Computed values

We ran harmonic transition-state theory on rev-vdW-DF2 on Ru(acac)3* → Ru(CH₃C(O)CHC(CH₂)O)(acac)2* + H* on NH-modified Ru(10-15) (NH coverage 5.9 nm⁻²) (1.69 nm² cell, acac: acetylacetonate) (remark: this method missed its lab check on clean surfaces' barriers; the layer rearranges into a higher form than its reference, and a lower one may exist; the search may have missed a lower arrangement of the layer; may be too fast, as any rise to the separated fragments isn't counted) and found that its log10(k_1/s⁻¹), forward step, T = 200 °C is 8.8, its log10(k_1/s⁻¹), forward step, T = 300 °C is 9.4, its log10(k_1/s⁻¹), forward step, T = 400 °C is 9.9 and its base-10 logarithm of the reaction probability per incident gas molecule at 300 °C, if not blocked by the layer is 0.0.
When dissociation of adsorbed Ni(CH₂CHCH₂)₂ into adsorbed Ni(CH₂CHCH₂)(CH₂CCH₂) and adsorbed H on Ni-terminated δ-Ni₂Si(100), axes ordered b < a < c, at a CH₃ precoverage of 6.7 nm⁻² (1.05 nm² of surface per periodic cell) is calculated with harmonic transition-state theory on rev-vdW-DF2 (remark: this method missed its lab check on clean surfaces' barriers; the layer rearranges into a higher form than its reference, and a lower one may exist; may be too fast, as any rise to the separated fragments isn't counted), the log10(k_1/s⁻¹), forward step, T = 200 °C is 1.2, the log10(k_1/s⁻¹), forward step, T = 300 °C is 3.1, the log10(k_1/s⁻¹), forward step, T = 400 °C is 4.5 and the base-10 logarithm of the reaction probability per incident gas molecule at 300 °C, if not blocked by the layer is -9.6.
When CH₃N(CH₃)CH₂CH₂_ads → CH₃N(CH₃)CHCH₂_ads + H_ads on aluminum-terminated Ni₂Al₃(10-11) is calculated with harmonic transition-state theory on optB88-vdW//rev-vdW-DF2 (remark: the same calculation in rev-vdW-DF2 missed its lab check on barriers; the barrier may be too low, as DFT didn't follow the whole path), the log10(k_1/s⁻¹), forward step, T = 200 °C is 1.9, the log10(k_1/s⁻¹), forward step, T = 300 °C is 4.2, the log10(k_1/s⁻¹), forward step, T = 400 °C is 5.7 and the log₁₀(k_−1/s⁻¹), reverse step, per site with θ = 1 for each reacting adsorbate, T = 300 °C is 1.7.
When the reaction MoO2Br2* → MoOBr2* + O* on Si-terminated Mo5Si3(110) is calculated with harmonic transition-state theory on rev-vdW-DF2 (remark: this method missed its lab check on barriers; it probably has a faster way to split), the log10(k_1/s⁻¹), forward step, T = 200 °C is 9.0, the log10(k_1/s⁻¹), forward step, T = 300 °C is 9.7, the log10(k_1/s⁻¹), forward step, T = 400 °C is 10.2, the log₁₀(k_−1/s⁻¹), reverse step, per site with θ = 1 for each reacting adsorbate, T = 300 °C is 0.6 and the log10 of the reactive sticking coefficient at 300 °C is 0.0.
We ran harmonic transition-state theory on rev-vdW-DF2 on the elementary step H₂O* + * → OH* + H* on Rh(100) (remark: this method missed its lab check on barriers) and found that its log10(k_1/s⁻¹), forward step, T = 200 °C is 7.2, its log10(k_1/s⁻¹), forward step, T = 300 °C is 8.0, its log10(k_1/s⁻¹), forward step, T = 400 °C is 8.5, its log₁₀(k_−1/s⁻¹), reverse step, per site with θ = 1 for each reacting adsorbate, T = 300 °C is 5.6 and its log10 of the reactive sticking coefficient at 300 °C is -2.5.
We ran harmonic transition-state theory on r2SCAN+rVV10//rev-vdW-DF2 on the reaction MoO2Br2* → MoOBr2* + O* on Si-terminated Mo3Si(110) precovered with 8.9 Si per nm² (1.35 nm² cell) (remark: the same calculation in rev-vdW-DF2 missed its lab check on clean surfaces' barriers; may be too fast, as any rise to the separated fragments isn't counted) and found that its log10(k_1/s⁻¹), forward step, T = 200 °C is 8.9, its log10(k_1/s⁻¹), forward step, T = 300 °C is 9.6, its log10(k_1/s⁻¹), forward step, T = 400 °C is 10.1 and its log10 of the reactive sticking coefficient at 300 °C is 0.0.
We ran harmonic transition-state theory on RPBE//rev-vdW-DF2 on SiHCl₃* → SiCl₃* + H* on I-precovered, Si-terminated TaSi₂(10-12) (6.5 I/nm²) (1.53 nm² of surface per periodic cell) (remark: the surface itself rearranges; an adsorbed state may be short-lived; the barrier may be too high, as the path starts above the reactants' lowest state; the layer rearranges into a higher form than its reference, and a lower one may exist; the search may have missed a lower arrangement of the layer; may be too fast, as any rise to the separated fragments isn't counted; the reactant is unbound in this method, so this means little) and found that its log10(k_1/s⁻¹), forward step, T = 200 °C is -33.1, its log10(k_1/s⁻¹), forward step, T = 300 °C is -25.3 and its log10(k_1/s⁻¹), forward step, T = 400 °C is -19.8.
We ran harmonic transition-state theory on RPBE//rev-vdW-DF2 on the dissociation of adsorbed SiHCl₃ into adsorbed SiCl₃ and H on CH₂CHCH₂-precovered Co/Si-terminated CoSi(100) (3.4 CH₂CHCH₂/nm²) (1.17 nm² of surface per periodic cell) (remark: the layer rearranges into a higher form than its reference, and a lower one may exist; may be too fast, as any rise to the separated fragments isn't counted; the reactant is unbound in this method, so this means little) and found that its log10(k_1/s⁻¹), forward step, T = 200 °C is 12.3, its log10(k_1/s⁻¹), forward step, T = 300 °C is 12.5 and its log10(k_1/s⁻¹), forward step, T = 400 °C is 12.7.
When the reaction SiHCl3* → SiHCl2* + Cl* on Si-terminated CoSi2(111) precovered with 1.3 iPr-amd per nm² (1.49 nm² cell, iPr-amd: N,N'-diisopropylacetamidinate) is calculated with harmonic transition-state theory on r2SCAN+rVV10//rev-vdW-DF2 (remark: the same calculation in rev-vdW-DF2 missed its lab check on clean surfaces' barriers), the log10(k_1/s⁻¹), forward step, T = 200 °C is 2.1, the log10(k_1/s⁻¹), forward step, T = 300 °C is 3.8, the log10(k_1/s⁻¹), forward step, T = 400 °C is 5.0, the log₁₀(k_−1/s⁻¹), reverse step, per site with θ = 1 for each reacting adsorbate, T = 300 °C is -6.7 and the base-10 logarithm of the reaction probability per incident gas molecule at 300 °C, if not blocked by the layer is -9.0.
When the reaction Cu(Me-amd)* → Cu(CH3NC(CH3)NCH2)* + H* on Al/Cu-terminated η2-CuAl(001) (axes b < c < a) (Me-amd: N,N'-dimethylacetamidinate) is calculated with harmonic transition-state theory on r2SCAN+rVV10//rev-vdW-DF2 (remark: the same calculation in rev-vdW-DF2 missed its lab check on barriers; the barrier may be too low, as DFT didn't follow the whole path), the log10(k_1/s⁻¹), forward step, T = 200 °C is -2.7, the log10(k_1/s⁻¹), forward step, T = 300 °C is 0.0, the log10(k_1/s⁻¹), forward step, T = 400 °C is 2.0, the log₁₀(k_−1/s⁻¹), reverse step, per site with θ = 1 for each reacting adsorbate, T = 300 °C is 0.5 and the log10 of the reactive sticking coefficient at 300 °C is 0.0.
When CHCHCO(ads) → C₂H₂(ads) + CO(ads) on Ir(100) is calculated with harmonic transition-state theory on rev-vdW-DF2 (remark: this method missed its lab check on barriers), the log10(k_1/s⁻¹), forward step, T = 200 °C is 12.3, the log10(k_1/s⁻¹), forward step, T = 300 °C is 12.4, the log10(k_1/s⁻¹), forward step, T = 400 °C is 12.5 and the log₁₀(k_−1/s⁻¹), reverse step, per site with θ = 1 for each reacting adsorbate, T = 300 °C is -1.4.
When MoO₂Cl₂* → MoOCl₂* + O* on Mo(110) precovered with 7.1 CO/nm² (1.12 nm² of surface per periodic cell) is calculated with harmonic transition-state theory on RPBE//rev-vdW-DF2 (remark: it may split as it lands; may be too fast, as any rise to the separated fragments isn't counted), the log10(k_1/s⁻¹), forward step, T = 200 °C is 13.0, the log10(k_1/s⁻¹), forward step, T = 300 °C is 13.1 and the log10(k_1/s⁻¹), forward step, T = 400 °C is 13.1.
We ran harmonic transition-state theory on RPBE//rev-vdW-DF2 on the reaction Ta((CH3)3CN)(HN(CH3)2)(N(CH3)2)(NH2)* → Ta((CH3)3CN)(N(CH3)2)(NH2)* + HN(CH3)2* on N-terminated ε-TaN(10-11) and found that its log10(k_1/s⁻¹), forward step, T = 200 °C is 10.3, its log10(k_1/s⁻¹), forward step, T = 300 °C is 10.9, its log10(k_1/s⁻¹), forward step, T = 400 °C is 11.4 and its log₁₀(k_−1/s⁻¹), reverse step, per site with θ = 1 for each reacting adsorbate, T = 300 °C is -5.1.
We ran harmonic transition-state theory on r2SCAN+rVV10//rev-vdW-DF2 on the reaction Ni(tmeda)* → Ni(CH3N(CH2)CH2CH2N(CH3)CH3)* + H* on Al-terminated NiAl(100) (tmeda: tetramethylethylenediamine) (remark: the same calculation in rev-vdW-DF2 missed its lab check on barriers; the barrier may be too low, as DFT didn't follow the whole path) and found that its log10(k_1/s⁻¹), forward step, T = 200 °C is 2.0, its log10(k_1/s⁻¹), forward step, T = 300 °C is 3.9, its log10(k_1/s⁻¹), forward step, T = 400 °C is 5.2 and its log₁₀(k_−1/s⁻¹), reverse step, per site with θ = 1 for each reacting adsorbate, T = 300 °C is -4.5.
When the reaction of adsorbed NH with adsorbed O to give adsorbed OH and adsorbed N on the (100) surface of HfN terminated by both Hf and N is calculated with harmonic transition-state theory on rev-vdW-DF2 (remark: this method missed its lab check on barriers), the log10 k_fwd (s⁻¹ per site, unit coverages) at 200 °C is 3.2, the log10 k_fwd (s⁻¹ per site, unit coverages) at 300 °C is 4.7, the log10 k_fwd (s⁻¹ per site, unit coverages) at 400 °C is 5.7 and the log₁₀(k_−1/s⁻¹), reverse step, per site with θ = 1 for each reacting adsorbate, T = 300 °C is 11.1.
We ran harmonic transition-state theory on rev-vdW-DF2 on CH₂N* dissociation to HCN* + H* over N-precovered (8.2 nm⁻²), Al-terminated θ-CuAl₂(001) (1.46 nm² of surface per periodic cell) (remark: this method missed its lab check on clean surfaces' barriers; the surface itself rearranges; the layer rearranges into a higher form than its reference, and a lower one may exist; the layer has a lower arrangement that the search missed; the search may have missed a lower arrangement of the layer; may include a further rebuilding of the surface) and found that its log10(k_1/s⁻¹), forward step, T = 200 °C is 3.3, its log10(k_1/s⁻¹), forward step, T = 300 °C is 5.0 and its log10(k_1/s⁻¹), forward step, T = 400 °C is 6.2.
When the reaction Si3H8* + I* → SiH3SiH2SiH2* + HI* on Si-terminated tetragonal MoSi2(112) precovered with 5.6 I per nm² (1.24 nm² cell) is calculated with harmonic transition-state theory on optB88-vdW//rev-vdW-DF2 (remark: the same calculation in rev-vdW-DF2 missed its lab check on clean surfaces' barriers; the surface itself rearranges; the layer rearranges into a higher form than its reference, and a lower one may exist; the barrier may be far too high, as the path may not begin at the reactant's lowest pose; the search may have missed a lower arrangement of the layer), the log10 k_fwd (s⁻¹ per site, unit coverages) at 200 °C is -2.4, the log10 k_fwd (s⁻¹ per site, unit coverages) at 300 °C is 0.2, the log10 k_fwd (s⁻¹ per site, unit coverages) at 400 °C is 2.1 and the log₁₀(k_−1/s⁻¹), reverse step, per site with θ = 1 for each reacting adsorbate, T = 300 °C is 4.5.
When the reaction SiI3OCH(CH3)2* → SiI2OCH(CH3)2* + I* on Si/Ti-terminated C54-TiSi2(131) (axes a < b < c) is calculated with harmonic transition-state theory on r2SCAN+rVV10//rev-vdW-DF2 (remark: the same calculation in rev-vdW-DF2 missed its lab check on barriers; an adsorbate has partly split; it probably has a faster way to split), the log10(k_1/s⁻¹), forward step, T = 200 °C is 12.2, the log10(k_1/s⁻¹), forward step, T = 300 °C is 12.2 and the log10(k_1/s⁻¹), forward step, T = 400 °C is 12.2.
When Mo(NH₃)I₃(ad) → Mo(NH₂)I₃(ad) + H(ad) on β-Mo₂N(001) (Mo/N-terminated) is calculated with harmonic transition-state theory on rev-vdW-DF2 (remark: this method missed its lab check on barriers; close to its periodic image, so may depend on the cell's size; only an estimate, as no saddle converged), the log10(k_1/s⁻¹), forward step, T = 200 °C is 8.9, the log10(k_1/s⁻¹), forward step, T = 300 °C is 9.5 and the log10(k_1/s⁻¹), forward step, T = 400 °C is 10.0.
When the elementary step Co(CO)₃(NO)* → Co(CO)₃* + NO* on CoAl(110) (Al/Co termination) precovered with 4.4 CO per nm² (0.91 nm² of surface per periodic cell) is calculated with harmonic transition-state theory on r2SCAN+rVV10//rev-vdW-DF2 (remark: the same calculation in rev-vdW-DF2 missed its lab check on clean surfaces' barriers; the saddle has no imaginary mode on a rigid slab; the slab's lower magnetic state isn't used; may be too fast, as any rise to the separated fragments isn't counted), the log10(k_1/s⁻¹), forward step, T = 200 °C is 9.7, the log10(k_1/s⁻¹), forward step, T = 300 °C is 10.3, the log10(k_1/s⁻¹), forward step, T = 400 °C is 10.7 and the base-10 logarithm of the reaction probability per incident gas molecule at 300 °C, if not blocked by the layer is 0.0.
We ran harmonic transition-state theory on rev-vdW-DF2 on the reaction CH2N* → HCN* + H* on Al/Ru-terminated RuAl(110) (remark: this method missed its lab check on barriers) and found that its log10(k_1/s⁻¹), forward step, T = 200 °C is 6.1, its log10(k_1/s⁻¹), forward step, T = 300 °C is 7.4, its log10(k_1/s⁻¹), forward step, T = 400 °C is 8.3 and its log₁₀(k_−1/s⁻¹), reverse step, per site with θ = 1 for each reacting adsorbate, T = 300 °C is 3.6.
We ran harmonic transition-state theory on RPBE//rev-vdW-DF2 on CH₂C* → CHC* + H* on C-precovered, Al-terminated Al₃Ti(110) (10.7 C/nm²) (1.4 nm² of surface per periodic cell) (remark: the surface itself rearranges; the layer rearranges into a lower form than its reference; the layer has a lower arrangement that the search missed; counts from the reactant's rearranged layer; may include a further rebuilding of the surface) and found that its log10(k_1/s⁻¹), forward step, T = 200 °C is 6.6, its log10(k_1/s⁻¹), forward step, T = 300 °C is 7.7 and its log10(k_1/s⁻¹), forward step, T = 400 °C is 8.5.
When CH₂C(CH₂)NCHC* → CH₂C(CH₂)N* + CHC* on Si-terminated NiSi₂(111) with 15.6 preadsorbed Si atoms/nm² (1.15 nm² of surface per periodic cell) is calculated with harmonic transition-state theory on r2SCAN+rVV10//rev-vdW-DF2 (remark: the same calculation in rev-vdW-DF2 missed its lab check on clean surfaces' barriers; the surface itself rearranges; the barrier may be too high, as the path starts above the reactants' lowest state), the log10(k_1/s⁻¹), forward step, T = 200 °C is -1.5, the log10(k_1/s⁻¹), forward step, T = 300 °C is 1.2 and the log10(k_1/s⁻¹), forward step, T = 400 °C is 3.1.
We ran harmonic transition-state theory on optB88-vdW//rev-vdW-DF2 on the reaction Sc(cyclo[C(CH2)CHCHCHCH])(MeCp)2* → Sc(MeCp)2* + cyclo[C(CH2)CHCHCHCH]* on Sc/Si-terminated ScSi(010) (axes c < a < b) (remark: the same calculation in rev-vdW-DF2 missed its lab check on barriers; an adsorbate's ring lies on the surface, and has nearly left its metal) and found that its log10(k_1/s⁻¹), forward step, T = 200 °C is 9.7, its log10(k_1/s⁻¹), forward step, T = 300 °C is 10.4 and its log10(k_1/s⁻¹), forward step, T = 400 °C is 10.9.